We ran GGA-PBEsol on CuPdRhTi (Pmmm) and found that its average DOS within approximately ±0.4 eV of the Fermi level is 0.397 states/eV per atom.
When WMoGe2Si2 (P4/mmm) is calculated with r2SCAN+SOC, the average DOS within approximately ±0.4 eV of the Fermi level is 0.152 states/eV per atom.
When a niobium-for-tungsten substitution (next to 8 V and 6 W) in W₃V₂Ta (P4/mmm) (1 in 12) is calculated with AM05, the average DOS within approximately ±0.4 eV of the Fermi level is 0.895 states/eV per atom.
When Zr₈C₃N₅ (Cm) is calculated with HSE, the average DOS within approximately ±0.4 eV of the Fermi level is 0.215 states/eV per atom.
We ran GGA-PBEsol on In₂PdPtBa (P4/nmm) and found that its average DOS within approximately ±0.4 eV of the Fermi level is 0.552 states/eV per atom.
When GaIn₄ (P-1) is calculated with OFR2, the average DOS within approximately ±0.4 eV of the Fermi level is 0.422 states/eV per atom.
We ran HSE on a neutral aluminum-on-hafnium antisite (12-fold site) in AlMoHf₆ (C2/m) (32-atom cell) and found that its average DOS within approximately ±0.4 eV of the Fermi level is 0.635 states/eV per atom.
When the neutral niobium vacancy (site 1 of 4) in Nb₂TaCN₂ (P3m1) (48-atom cell) is calculated with GGA-PBEsol, the average DOS within approximately ±0.4 eV of the Fermi level is 0.317 states/eV per atom.